Computed values

At the PBEsol+DMFT level, Co3Ag7 (space group C2/m) shows a largest lasting moment of a d shell in the paramagnet of 1.812 μB and a largest instantaneous moment of a d shell of 1.919 μB.
According to PBEsol+DMFT, HfAlNbN3 (space group P3m1) has a largest lasting moment of a d shell in the paramagnet of 0.114 μB, a largest instantaneous moment of a d shell of 1.609 μB and a mass enhancement of the quasiparticles of 1.095.
According to PBEsol+DMFT, MnCo4Al5 (space group P4/mmm) has a largest lasting moment of a d shell in the paramagnet of 1.991 μB and a largest instantaneous moment of a d shell of 2.592 μB.
At the PBEsol+DMFT level, ordered Hf0.6Ti0.4O2 (space group R-3m) shows a largest lasting moment of a d shell in the paramagnet of 0.000 μB and a largest instantaneous moment of a d shell of 1.139 μB.